DFT results

According to DFT (PBEsol), a neutral Ca vacancy in a sheet of Ca2MnBr6 (27-atom cell) has a net spin moment of the cell of 13 μB and a largest spin moment on one atom of 4.403 μB.
At the PBEsol+U level, a platinum substitutional on zinc in zinc-blende ZnO (1 of 16 replaced) (remark: doubtful) shows a net spin moment of the cell of 2.031 μB.
At the DFT (r2SCAN) level, a selenium substitutional on chlorine (6-fold site) in RbCl₂ (space group I4/mmm) (1 of 20 replaced) shows a net spin moment of the cell of 1 μB and a largest spin moment on one atom of 0.398 μB.
At the DFT (r2SCAN) level, a copper substitutional on boron in cubic BP (doped with 3.7% copper) (remark: doubtful) shows a net spin moment of the cell of 0.296 μB and a largest spin moment on one atom of 0.050 μB.
According to DFT (PBEsol), a neutral Sb interstitial in In7As2Sb5 (space group P1) (42-atom cell) (remark: doubtful) has a net spin moment of the cell of 0.500 μB and a largest spin moment on one atom of 0.094 μB.
According to DFT-LDA, a cadmium substitutional on germanium in orthorhombic CuGeO₃ (space group Pmma) (1 of 6 replaced) (remark: not the ground state) has a net spin moment of the cell of 4.017 μB and a largest spin moment on one atom of 0.584 μB.
According to DFT-LDA, an iron substitutional on tin in stannite-type Cu₂HgSnSe₄ (1 of 4 replaced) (remark: doubtful: the moment doesn't fit the electron count, so bands are partly filled on this k-mesh) has a net spin moment of the cell of 3.685 μB and a largest spin moment on one atom of 3.024 μB.
According to r2SCAN+D3(BJ), a silicon substitutional on nitrogen (site 3 of 4) in Sr₂NbN₃ (space group C2/c) (1 of 12 replaced) has a net spin moment of the cell of 1 μB and a largest spin moment on one atom of 0.226 μB.